First-principles data

Compound	Case	Method	Remark	Result
bare Cu(111)	tetrakis(dimethylamido)hafnium adsorbed on a full inhibitor layer of 1-hexyne (bound by BuCCH → C6H9* + ½ H2; 6.1 per nm²), 1.48 nm² cell	r2SCAN+rVV10	-	minimum H(molecule)–C(inhibitor) distance 2.72 Å; vertical distance of the precursor's Hf above the undisturbed layer's highest heavy atom 4.3 Å; sum of the Bader net atomic charges over the adsorbed molecule 0.01 e
slab of Si(110) whose top-layer atoms are each capped with one H	etch step (*Si)(*SiH)SiF2 → the surface without it + SiF2(g) (SiF2 leaving; once the site has reacted with 1 HF), cell area 1.25 nm²	HSE06-D3(BJ)//r2SCAN+rVV10	not checked against measurements	reaction energy (to the adsorbed products, before desorption) 1.63 eV
vacant O site in a stack of (010)-oriented monoclinic HfO2 between TiN(001) contacts with 7.5×10¹⁴ more O atoms per cm²	N = 9.4×10¹³ cm⁻², m-HfO2 site coordinated to 3 Hf, 10.0 Å from the electrode's outermost plane at interface 1	DFT (r2SCAN)	one site in one model; not checked against measurements	E^f at EF of the metal electrode, vs. O2 molecules 6.22 eV; ΔE_scav for this O taking an inner N site of the electrode, with the N displaced towards or into the interface, negative if favorable 5.52 eV; O scavenging energy, site to pre-existing electrode N vacancy (negative if favorable) 1.03 eV; energy to move O from this site to the nearer interface (negative if favorable) 3.91 eV
La–Tl pair (neutral atoms, isolated)	lowest-energy electronic solution found, vs. two non-interacting atoms	scalar-relativistic r2SCAN	not checked against measurements	E_int at R = 0.9 Å 586.6 eV; E_int at R = 1 Å 370.3 eV; E_int at R = 1.1 Å 237.4 eV